Calculated properties

compound & space group & functional & hole mass (harmonic mean over directions) [m_e] \\
\hline
NaO (disodium peroxide) & P-62m & DFT-PBE & 2.718 \\